Simulation summary

## thermal (plasma-free) ALD of W on W(110), WOF4 + HCHO chemistry, doses: 10 Pa for 2 s then 100 Pa for 10 s, with 5 s purges
a mean-field microkinetic model on optB88-vdW//rev-vdW-DF2 (worse than guessing on published processes) results
remark: this model missed its lab check; saturation is unsure, as dense layers rebuild the surface; no growth of W; that may be false, as this functional puts deposition too far uphill
net areal density of W atoms added per cycle at 400 °C: 0.011 atoms/nm²